DFT results

Hf5ZrFe2 (Cm) / DFT (r2SCAN) / V/N: 19.2 Å³/atom
orthorhombic Tm2Ni2Al(010) slab (Immm, orthorhombic), 5.3 Å thin film / DFT (PBEsol) / mean NN distance: 2.469 Å / extent of the slab's atomic coordinates along the surface normal: 4.436 Å / smallest interatomic separation: 2.223 Å
tetragonal Cu2SiSe4 (I-42m, tetragonal) / vdW-DF3-opt1 / average DOS within approximately ±0.4 eV of the Fermi level: 0.682 states/eV per atom
LaAg2Zn2, (100) slab, about 8 Å thick, orientation given in the ordered crystal's axes, with copper in place of the outermost silver / HISS / work function: 3.39 eV